Computed values

## amorphous InGaZnO4 of low density (5.24 g/cm³), O atom (neighbours Zn at 1.84 Å (which has 3 O), Ga at 1.86 Å (4 O), Zn at 1.90 Å (4 O); 3.05 Å from the defect) at an O vacancy (charge +2; the missing O was bonded to 2 Ga and 1 Zn; nearest metals Zn at 2.8 Å, Ga at 3.0 Å, Ga at 3.1 Å, Ga at 3.1 Å and Zn at 3.1 Å), 1 eV broadening, energy scale calibrated to ZnO's measured peak
LAK with a full core hole on r2SCAN geometries results
remark: not checked against measurements; a learned potential made the glass; includes a lasting rearrangement of the glass
peak cross-section of the O K-edge absorption (1st of 3 peaks): 1.07 Mb
peak cross-section of the O K-edge absorption (2nd of 3 peaks): 0.73 Mb
peak cross-section of the O K-edge absorption (3rd of 3 peaks): 0.47 Mb

## amorphous In-Ga-Zn oxide (In:Ga:Zn = 1:3:6), O atom (neighbours Ga at 1.78 Å (which has 4 O), Ga at 1.80 Å (4 O), Zn at 2.16 Å (5 O)), defect-free, quenched sample 2, 1 eV broadening, energy scale calibrated to ZnO's measured peak
LAK with a full core hole on r2SCAN geometries results
remark: not checked against measurements; a learned potential made the glass
peak cross-section of the O K-edge absorption (1st of 4 peaks): 0.81 Mb
peak cross-section of the O K-edge absorption (2nd of 4 peaks): 0.95 Mb
peak cross-section of the O K-edge absorption (3rd of 4 peaks): 0.80 Mb
peak cross-section of the O K-edge absorption (4th of 4 peaks): 0.49 Mb

## amorphous multicomponent oxide with In, Ga and Zn cations in a mole ratio of 10:1:1, O atom (neighbours Ga at 1.88 Å (which has 4 O), In at 2.14 Å (5 O), In at 2.40 Å (6 O)), pristine structure from quench run 4, 1 eV line broadening, absolute energy scale set by the measured peak of ZnO
LAK with a full core hole on r2SCAN geometries results
remark: not checked against measurements; a learned potential made the glass
peak cross-section of the O K-edge absorption (the only peak): 1.19 Mb

## amorphous InZnO_x (In/Zn = 1/3), O atom (of a hydroxyl; neighbours Zn at 2.05 Å (which has 4 O), Zn at 2.06 Å (4 O), Zn at 2.08 Å (5 O); H at 0.985 Å; 0.98 Å from the defect) at interstitial H (charge +1; as a hydroxyl; nearest metals Zn at 2.5 Å, Zn at 2.5 Å, Zn at 2.6 Å, Zn at 2.6 Å and Zn at 2.6 Å), broadening of 1 eV, energy axis shifted so the ZnO peak matches experiment
r2SCAN with a full core hole results
remark: not checked against measurements; a learned potential made the glass; includes a lasting rearrangement of the glass
peak cross-section of the O K-edge absorption (1st of 2 peaks): 1.49 Mb
peak cross-section of the O K-edge absorption (2nd of 2 peaks): 0.51 Mb

## amorphous multicomponent oxide with In, Ga and Zn cations in a mole ratio of 2:1:1, O atom (neighbours Ga at 1.83 Å (which has 4 O), Zn at 1.94 Å (4 O), In at 2.10 Å (5 O); 3.05 Å from the defect) at an O vacancy (charge +2; the missing O was bonded to 1 In, 2 Ga and 1 Zn; nearest metals Ga at 2.1 Å, Ga at 2.2 Å, In at 2.7 Å, Ga at 3.0 Å and Zn at 3.1 Å), broadening of 1 eV, energy axis shifted so the ZnO peak matches experiment
LAK with a full core hole on r2SCAN geometries results
remark: not checked against measurements; a learned potential made the glass; includes a lasting rearrangement of the glass
peak cross-section of the O K-edge absorption (1st of 4 peaks): 0.95 Mb
peak cross-section of the O K-edge absorption (2nd of 4 peaks): 0.77 Mb
peak cross-section of the O K-edge absorption (3rd of 4 peaks): 0.83 Mb
peak cross-section of the O K-edge absorption (4th of 4 peaks): 0.38 Mb

## amorphous multicomponent oxide with In, Ga and Zn cations in a mole ratio of 4:1:1, O atom (of a hydroxyl; neighbours In at 2.12 Å (which has 6 O), In at 2.12 Å (5 O), In at 2.38 Å (6 O); H at 0.978 Å; 0.98 Å from the defect) at interstitial H (charge +1; as a hydroxyl; nearest metals In at 2.3 Å, In at 2.6 Å, Zn at 2.6 Å, In at 2.6 Å and In at 2.8 Å), broadening of 1 eV, energy axis shifted so the ZnO peak matches experiment
r2SCAN with a full core hole results
remark: not checked against measurements; a learned potential made the glass
peak cross-section of the O K-edge absorption (1st of 2 peaks): 1.19 Mb
peak cross-section of the O K-edge absorption (2nd of 2 peaks): 1.11 Mb

## amorphous multicomponent oxide with In, Ga and Zn cations in a mole ratio of 1:1:4, O atom (of a hydroxyl; neighbours Zn at 1.98 Å (which has 4 O), In at 2.06 Å (5 O); H at 0.985 Å; 0.99 Å from the defect) at interstitial H (charge +1; as a hydroxyl; nearest metals Zn at 2.3 Å, Ga at 2.5 Å, Zn at 2.5 Å, In at 2.6 Å and Zn at 2.9 Å), broadening of 1 eV, energy axis shifted so the ZnO peak matches experiment
r2SCAN with a full core hole results
remark: not checked against measurements; a learned potential made the glass; includes a lasting rearrangement of the glass
peak cross-section of the O K-edge absorption (1st of 2 peaks): 0.90 Mb
peak cross-section of the O K-edge absorption (2nd of 2 peaks): 1.24 Mb

## amorphous In-Ga oxide (In:Ga = 3:1), O atom (of a hydroxyl; neighbours In at 2.13 Å (which has 6 O), In at 2.27 Å (6 O), In at 2.30 Å (6 O); H at 1.003 Å; 1.0 Å from the defect) at interstitial H (charge +1; as a hydroxyl; nearest metals In at 2.5 Å, In at 2.7 Å, In at 2.7 Å, In at 2.9 Å and In at 3.0 Å), 1 eV broadening, energy scale calibrated to ZnO's measured peak
r2SCAN with half a core hole results
remark: not checked against measurements; a learned potential made the glass; includes a lasting rearrangement of the glass
peak cross-section of the O K-edge absorption (1st of 2 peaks): 0.89 Mb
peak cross-section of the O K-edge absorption (2nd of 2 peaks): 1.62 Mb